Task: estimate the DFT-r2SCAN result for N_O near the a-SiO2/a-InGaZnO4 interface (3.0 Å into the amorphous InGaZnO4 from interface 1) (remark: one site in one model; one charge is only metastable; the glass itself may hold the carrier; includes a wider rearrangement of the stack; an unsure charge correction; the same calculation in HSE06 missed its lab check).
Answer: ε(+5/+4) − E_VBM, a-InGaZnO4 2.35 eV

Q: What does DFT-HSE06 give for extra O atom at an interstitial site near the amorphous Al2O3/amorphous InGaZnO4 interface (4.1 Å into the amorphous InGaZnO4 from interface 2, bonded to 1 Ga + 1 O + 1 Zn at charge 0, bonded to 1 Al + 2 In + 1 Zn at charge -2) (remark: one site in one model; a metastable level; includes a wider rearrangement of the stack; not converged with the cell's size; its depth differs with its charge; this method missed its lab check)?
A: The ε(-1/-2) − E_VBM, a-InGaZnO4 is 1.07 eV, the EC − Et (-1/-2, a-InGaZnO4) is 1.55 eV, the ε(-1/-2) − E_VBM, a-Al2O3 is 0.98 eV and the EC − Et (-1/-2, a-Al2O3) is 4.45 eV.